Sr2ZrTiO6 (P4/mbm) by PBEsol => ΔEf -3.34 eV per atom
trigonal ordered ZnS₀.₇₅Te₀.₂₅ (P3m1, no. 156) by MACE-MPA-0 (machine-learned potential) => ΔEf -0.68 eV per atom
tetragonal barium lead tin selenide (BaPbSn₂Se₆) (P4/mmm, no. 123) by SevenNet-l3i5 (machine-learned potential) => ΔEf -0.51 eV per atom
cubic InB₃P₄ (P4̄3m, no. 215) by PET-MAD-S 1.6 (machine-learned potential) => ΔEf -0.02 eV per atom
tetragonal scandium gallium aluminum nitride (Sc₂Ga₂AlN₅) (I4̄m2, no. 119) by LDA (remark: doubtful: it includes the strain energy of another functional's geometry) => ΔEf -1.39 eV per atom
monoclinic intermetallic Ni₂AgCu₃ (Pm, no. 6) by PBEsol => ΔEf 0.10 eV per atom
monoclinic FeTaO₂Te₂ (P2/m, no. 10) by LAK (remark: doubtful: it includes the strain energy of another functional's geometry) => ΔEf -1.10 eV per atom
hexagonal ordered MoSe₁.₅Te₀.₅ (P6̄m2, no. 187), P3m1 order with 15% unlike pairs by r2SCAN (remark: doubtful: it includes the strain energy of another functional's geometry) => ΔEf -0.59 eV per atom
orthorhombic nickel lithium silver hydride (Ni₂LiAg₃H₄) (Amm2, no. 38) by r2SCAN (remark: doubtful: it includes the strain energy of another functional's geometry) => ΔEf 0.11 eV per atom
monoclinic Mn₂PI (Cm, no. 8) by LDA => ΔEf -0.17 eV per atom
BeHgZn6S8 (P3m1) by PBEsol => ΔEf -0.73 eV per atom
ScInSi2O7 (C2) by PBEsol => ΔEf -2.80 eV per atom